BIn₅P₄Sb₂ in Cm by DFT-r2SCAN -> density 5.110 g/cm^3, avg. NN distance r_NN 2.418 Å, lattice constant a 15.66 Å, cell length b 4.129 Å, c lattice constant 9.942 Å, β (conventional cell) 105.8 °
In₂La₄O in I4/mmm by MACE-MPA-0 (machine-learned potential) -> heat of formation -1.1 eV per atom
HfS₈W₂ in P3̄m1 by rev-vdW-DF2 -> calculated lowest direct band-gap energy E_dir 0.827 eV
CaO₄SiSr in Cmcm by DFT-PBEsol -> minimum optical phonon frequency ω_min at the Γ point (imaginary modes negative) 151.5 cm-1, average ε_∞ 3.825, isotropically averaged refractive index n(λ → ∞) 1.956
CrPt5 in P4/mmm, +1% biaxial strain in the (001) plane, other dimensions held by PBEsol+DMFT -> largest persistent d-electron local moment in the paramagnet 1.465 Bohr magnetons, largest instantaneous d-electron local moment 2.521 Bohr magnetons, mass enhancement m*/m 1.550
Al₅Cu₆Ta in Cmmm, +1.6% (001) biaxial strain by mBEEF -> DOS near E_F (about ±0.4 eV) 0.392 states/eV per atom
C₂La₆SbSn in Fm3̄m by DFT-HSE06 -> bulk elastic modulus 68 GPa
orthorhombic MoO₃, +1.6% (010) biaxial strain by rev-vdW-DF2 -> energy difference ΔE with respect to the unstrained lattice 1.363 meV per atom, average in-plane stress (tensile positive) 1.420 GPa
A-site-ordered spinel Cr₄CuInSe₈, parallel (FM) spin order by DFT (LDA) -> DOS near E_F (about ±0.4 eV) 0.293 states/eV per atom, spin polarisation in the vicinity of the Fermi level 71.36 %, largest local spin magnetic moment μ_spin 2.727 Bohr magnetons
Ru2SiGe in P-3m1 by DFT-PBEsol -> heat of formation -0.5 eV per atom
C₃Si₅ in Pmm2 by r2SCAN+rVV10 -> DOS near E_F (about ±0.2 eV) 0.180 states/eV per atom
Mg₆Sc₅Zr₃ in Amm2, Amm2 chemical order, 25% hetero-pairs by MVS -> DOS near E_F (about ±0.4 eV) 0.680 states/eV per atom
orthorhombic BaO₃Ti by DFT-r2SCAN -> calculated lowest direct band-gap energy E_dir 2.930 eV [observed: BaO3Ti (tetragonal, P4mm): smallest direct gap 3.13 eV (single crystal, 298 K, from k^2 extrapolation, optical absorption edge)]
Fe₃NiO₆ in Cmmm, under uniaxial strain of -4.5% in the [001] direction by AM05 -> DOS near E_F (about ±0.2 eV) 0.778 states/eV per atom, spin polarisation in the vicinity of the Fermi level 6.65 %, largest local spin magnetic moment μ_spin 2.997 Bohr magnetons
Cd₂CuGaS₄ in I4̄2m by MACE-MPA-0 (machine-learned potential) -> volume 23 Å^3/atom
CuMoP₂Se₆ in C2/c by rev-vdW-DF2 -> volume 23 Å^3/atom